DFT results

crystal	symmetry	system	method	remark	result
titanium disilicide (TiSi2)	Fddd	random substitution of titanium by cobalt, 9% of Ti sites, equivalent to 2.9 per 100 total lattice sites	LDA on PBEsol geometries	-	Fermi-level DOS per atom 0.38 states/(eV atom)
Mo3Al	Pm-3n	suspended 0.44 nm diameter [110]-oriented nanowire, 7 atoms per unit cell, composition Al2Mo5	RPBE on rescaled r2SCAN geometries	functionals differ widely on its moments	broadened density of states at the Fermi level (E_F in the band gap) 0.435 states/(eV atom)
copper dialuminide (CuAl2)	I4/mcm	free-standing (110) slab, 3.11 nm thick,, 29-layer slab, Al-terminated on both sides, outermost Al–Al interlayer spacing 1.35 Å before relaxation, ordered H adlayer on the top surface at 4.9 atoms/nm²	r2SCAN	-	N(E_F) per atom of the conductor 0.305 states/(eV atom)
wolfram (W)	Im-3m	random substitution of tungsten by zirconium, 3.0 for every 100 atomic sites of the perfect crystal	LDA on PBEsol geometries	-	Fermi-level DOS per atom 0.42 states/(eV atom)
ScAl	Pm-3m	suspended 0.78 nm diameter [110]-oriented nanowire, 12 atoms per unit cell, composition Al6Sc6	PBEsol on rescaled r2SCAN geometries	-	Fermi-level DOS per atom 0.731 states/(eV atom)
platinum dialuminide (PtAl2)	Fm-3m	free-standing (100) slab, 0.79 nm thick,, 5 atomic planes, top and bottom surfaces terminated by aluminum	RPBE on rescaled r2SCAN geometries	-	Fermi-level DOS per atom 0.398 states/(eV atom)
ruthenium monoaluminide (RuAl)	Pm-3m	site-exchange disorder, long-range order parameter S = 0.51 (S = 1 fully ordered, S = 0 fully random), ferromagnetic starting moments	PBEsol	relaxed without spin	Fermi-level DOS per atom 0.58 states/(eV atom); ΔE per atom with respect to the ideal crystal 0.255 eV atom⁻¹
Al3Sc	Pm-3m	randomly placed Si atoms on Al sites, 5.8 per 100 lattice sites, or 8% of the Al sites	PBEsol	-	Fermi-level DOS per atom 0.36 states/(eV atom)
Rh	Fm-3m	free-standing 1.21 nm thick (110) film, 9 atomic layers, with 9.8 H atoms/nm² adsorbed in an ordered layer on the top face	r2SCAN	magnetic here, unlike the bulk, perhaps spuriously; functionals differ widely on its moments	N(E_F) per atom of the conductor 1.29 states/(eV atom)
tantalum monocarbide (TaC)	Fm-3m	free-standing (100) slab, 2.23 nm thick,, 10-layer slab	r2SCAN	-	Fermi-level DOS per atom 0.268 states/(eV atom)
amorphous Ru48W12N40	-	melt-quenched	PBEsol	a learned potential made the glass	g(E_F) 0.61 states/(eV atom)
Al3Hf	I4/mmm	free-standing 0.47 nm diameter [100] nanowire, D022 structure, 4 atoms per repeat, as Al3Hf	PBEsol on rescaled r2SCAN geometries	functionals differ widely on its moments	Fermi-level DOS per atom 1.18 states/(eV atom)
Pt2Al3	P-3m1	free-standing (0001) slab, 1.04 nm thick,, 10-atomic-layer slab, Al-terminated on both sides, unrelaxed spacing of 0.97 Å to the subsurface Pt layer	RPBE on rescaled r2SCAN geometries	-	Fermi-level DOS per atom 0.225 states/(eV atom)
TiAl	P4/mmm	free-standing 0.93 nm diameter [110] nanowire, indices of the four-atom cell, 12 atoms per repeat, as Al6Ti6	PBEsol on rescaled r2SCAN geometries	a lower magnetic state may have been missed	Fermi-level DOS per atom 0.926 states/(eV atom)
titanium monosilicide (TiSi)	Pnma	free-standing (100) slab, 1.95 nm thick,, 24-atomic-layer slab, Ti-terminated on both sides, unrelaxed spacing of 0.86 Å to the subsurface Si layer	PBEsol on rescaled r2SCAN geometries	-	Fermi-level DOS per atom 0.384 states/(eV atom)
molybdenum (Mo)	Im-3m	random substitution of molybdenum by hafnium, 3.0 for every 100 atomic sites of the perfect crystal	PBEsol	-	Fermi-level DOS per atom 0.52 states/(eV atom)
non-crystalline Ru48Al12C40	-	quenched from the melt	PBEsol	some light atoms bonded to each other; a learned potential made the glass	g(E_F) 0.47 states/(eV atom)
ditungsten nitride (W2N)	I4_1/amd	suspended 0.59 nm diameter [001]-oriented nanowire, 18 atoms per unit cell, composition W12N6	PBEsol + non-self-consistent spin-orbit coupling on rescaled r2SCAN geometries	functionals differ widely on its moments	Fermi-level DOS per atom 0.742 states/(eV atom)
amorphous Ni48Al12C40	-	melt-quenched	LDA on PBEsol geometries	some light atoms bonded to each other; not fully relaxed; a learned potential made the glass	g(E_F) 0.41 states/(eV atom)
copper (Cu)	Fm-3m	random substitution of copper by sulfur, 5.8 for every 100 atomic sites of the perfect crystal	r2SCAN on PBEsol geometries	-	Fermi-level DOS per atom 0.27 states/(eV atom)
Ni	Fm-3m	free-standing 0.46 nm diameter [110] nanowire, 4 atoms per repeat	RPBE on rescaled PBEsol geometries	-	Fermi-level DOS per atom 1.91 states/(eV atom)
nickel monosilicide (NiSi)	Pnma	random substitution of nickel by palladium, 6% of Ni sites, equivalent to 3.1 per 100 total lattice sites	PBEsol	-	Fermi-level DOS per atom 0.27 states/(eV atom)
zirconium disilicide (ZrSi2)	Cmcm	free-standing (110) slab, 1.91 nm thick,, 32-layer slab, Si-terminated on both sides, outermost Si–Si interlayer spacing 0.37 Å before relaxation	RPBE on rescaled r2SCAN geometries	-	Fermi-level DOS per atom 0.254 states/(eV atom)
cobalt monosilicide (CoSi)	P2_13	random substitution of silicon by boron, 6% of Si sites or 3.1 defects per 100 total sites, initial magnetic moments parallel	PBEsol	-	Fermi-level DOS per atom 0.45 states/(eV atom)
niobium monoarsenide (NbAs)	I4_1md	free-standing (001) slab, 2.95 nm thick,, asymmetric slab of 20 atomic layers, ordered F adlayer (8.3 atoms/nm²) on the Nb-terminated top surface	PBEsol + non-self-consistent spin-orbit coupling on rescaled r2SCAN geometries	-	N(E_F) per atom of the conductor 0.269 states/(eV atom)
amorphous Co35Ta65	-	melt-quenched, begun with parallel moments	PBEsol	a learned potential made the glass	g(E_F) 0.96 states/(eV atom)
amorphous Ru48Si12N40	-	melt-quenched	PBEsol	some light atoms bonded to each other; not fully relaxed; a learned potential made the glass	g(E_F) 0.56 states/(eV atom)
gold (Au)	Fm-3m	free-standing (111) slab, 1.19 nm thick,, slab of 5 atomic layers, ordered F adlayer (6.8 atoms/nm²) on the top surface	PBEsol on rescaled r2SCAN geometries	-	N(E_F) per atom of the conductor 0.295 states/(eV atom)
RhAl	Pm-3m	free-standing 5.05 nm thick (110) film, 24 atomic layers	PBEsol on rescaled r2SCAN geometries	-	Fermi-level DOS per atom 0.248 states/(eV atom)
tantalum heminitride (Ta2N)	P-3m1	suspended 0.46 nm diameter [0001]-oriented nanowire, 6 atoms per unit cell, composition Ta4N2	RPBE on rescaled r2SCAN geometries	-	Fermi-level DOS per atom 0.666 states/(eV atom)
NiAl	Pm-3m	randomly placed Si atoms on Al sites, 6.1 per 100 lattice sites, or 12% of the Al sites	PBEsol	-	Fermi-level DOS per atom 0.37 states/(eV atom)
Cu2Al3	P-3m1	suspended 0.62 nm diameter [10-10]-oriented nanowire, 15 atoms per unit cell, composition Al9Cu6	r2SCAN	magnetic here, unlike the bulk, perhaps spuriously; another spin state competes	Fermi-level DOS per atom 0.603 states/(eV atom)